DFT results

## CuGe64Cl [No. 160], spin-paired calculation
r2SCAN meta-GGA results
density: 5.25 g/cm³
cohesive energy: 3.78 eV/atom
states at Fermi level: 0.004 per eV per atom

## Pd13Sn2 [No. 2]
r²SCAN+rVV10 results
density: 11.77 g/cm³
energy above competing phases: -5 meV/atom
cohesive energy: 4.62 eV/atom
states at Fermi level: 0.75 per eV per atom

## MoSe7F48 [No. 148]
HSE06+D3 results
density: 3.15 g/cm³
energy above competing phases: 1 meV/atom

## Rb2AgErCl6 [No. 225]
r²SCAN+rVV10 results
density: 3.78 g/cm³
energy above competing phases: 11 meV/atom

## ZrGe16Si15S48 [P1]
r²SCAN+D4 results
density: 2.81 g/cm³
energy above competing phases: 40 meV/atom

## Bi3O2F5 [No. 62]
r2SCAN meta-GGA results
density: 8.52 g/cm³
energy above competing phases: 16 meV/atom
cohesive energy: 3.91 eV/atom

## Zn2GeO4 [R-3]
r2SCAN meta-GGA results
density: 4.78 g/cm³
energy above competing phases: 8 meV/atom
cohesive energy: 4.34 eV/atom
observed: density 4.823 g/cm³ (R-3)

## Y5Te7 [C2/m]
r2SCAN meta-GGA results
density: 5.43 g/cm³
energy above competing phases: 12 meV/atom
cohesive energy: 4.72 eV/atom
states at Fermi level: 0.27 per eV per atom

## ScRuAl [No. 129]
r2SCAN meta-GGA results
density: 5.71 g/cm³
energy above competing phases: 60 meV/atom
cohesive energy: 5.27 eV/atom

## HfNbAlC [No. 164]
r2SCAN meta-GGA results
density: 8.30 g/cm³
energy above competing phases: 72 meV/atom
cohesive energy: 6.67 eV/atom
states at Fermi level: 0.32 per eV per atom

## ZnWO4 [P2/c]
DFT (PBEsol) results
density: 7.95 g/cm³
energy above competing phases: -30 meV/atom
observed: density 7.8 g/cm³ (experimental density)

## NdPt2AlSi [No. 129]
r2SCAN meta-GGA results
density: 10.68 g/cm³
energy above competing phases: -8 meV/atom
states at Fermi level: 0.57 per eV per atom

## Mg2In2Te2Se3 [P-3m1]
r²SCAN+rVV10 results
density: 5.03 g/cm³
cohesive energy: 3.36 eV/atom

## AlSb [F-43m]
r2SCAN meta-GGA results
density: 4.19 g/cm³
energy above competing phases: -266 meV/atom
cohesive energy: 3.33 eV/atom
observed: density 4.22 g/cm³ (zincblende), cohesive energy 3.38 eV per atom (heats of formation)

## La3ScO6 [No. 148]
r2SCAN meta-GGA results
density: 5.61 g/cm³
energy above competing phases: 44 meV/atom
cohesive energy: 7.00 eV/atom

## HfTa2N4 [Cmcm]
r2SCAN meta-GGA results
density: 12.76 g/cm³
energy above competing phases: 59 meV/atom
cohesive energy: 7.36 eV/atom
states at Fermi level: 0.36 per eV per atom

## Lu3Pd2Ga9 [No. 71]
r²SCAN+rVV10 results
density: 9.45 g/cm³
energy above competing phases: -3 meV/atom
cohesive energy: 4.23 eV/atom
states at Fermi level: 0.16 per eV per atom

## tristrontium tungstate (Sr3WO6) [No. 14]
r2SCAN meta-GGA results
density: 6.11 g/cm³
energy above competing phases: 6 meV/atom
cohesive energy: 6.03 eV/atom

## Sc16CrAl47 [No. 139]
r2SCAN meta-GGA results
density: 3.10 g/cm³
energy above competing phases: 7 meV/atom
cohesive energy: 4.17 eV/atom
states at Fermi level: 0.29 per eV per atom

## magnesium (Mg) [No. 225]
r2SCAN meta-GGA results
density: 1.78 g/cm³
cohesive energy: 1.69 eV/atom
states at Fermi level: 0.431 per eV per atom
observed: Mg (hcp, P63/mmc): cohesive energy 1.52 eV per atom; Mg (hex, P63/mmc): density 1.74 g/cm³

## Sr6TaO8 [Fm-3m]
r2SCAN meta-GGA results
density: 5.24 g/cm³
energy above competing phases: 63 meV/atom
cohesive energy: 5.76 eV/atom
states at Fermi level: 0.11 per eV per atom

## LaMg4Ge2 [No. 136]
r2SCAN meta-GGA results
density: 4.07 g/cm³
energy above competing phases: 33 meV/atom
cohesive energy: 3.10 eV/atom
states at Fermi level: 0.29 per eV per atom

## luzonite Ga0.75Al0.25As
r2SCAN meta-GGA results
density: 4.88 g/cm³
energy above competing phases: 3 meV/atom
cohesive energy: 3.43 eV/atom

## Zn2BeO3 [No. 44]
r2SCAN meta-GGA results
density: 5.25 g/cm³
energy above competing phases: 64 meV/atom
cohesive energy: 4.56 eV/atom

## double perovskite Sr2ZnTeO6 [No. 87]
r2SCAN meta-GGA results
density: 6.14 g/cm³
energy above competing phases: 6 meV/atom
cohesive energy: 4.67 eV/atom

## Ni15Ti4O24 [P-3m1]
r²SCAN+U results
density: 5.57 g/cm³
energy above competing phases: -4 meV/atom

## LiYS2 [No. 166]
r²SCAN+rVV10 results
density: 3.30 g/cm³
energy above competing phases: -51 meV/atom
cohesive energy: 5.17 eV/atom

## BaSnSb2 [P21/m]
r²SCAN+rVV10 results
density: 6.04 g/cm³
energy above competing phases: 16 meV/atom
cohesive energy: 3.49 eV/atom
states at Fermi level: 0.04 per eV per atom

## NaZnP [No. 129]
r2SCAN meta-GGA results
density: 3.55 g/cm³
energy above competing phases: 21 meV/atom
cohesive energy: 2.51 eV/atom

## Li6Bi2O7 [No. 14]
r2SCAN meta-GGA results
density: 5.46 g/cm³
cohesive energy: 3.95 eV/atom
states at Fermi level: 0.02 per eV per atom

## GaSi3C3N [Pm]
r2SCAN meta-GGA results
density: 4.03 g/cm³
energy above competing phases: 48 meV/atom
cohesive energy: 5.96 eV/atom

## rock-salt manganese(II) oxide [No. 225]
r²SCAN+U results
density: 5.38 g/cm³
observed: density 5.44 g/cm³ (given as specific gravity)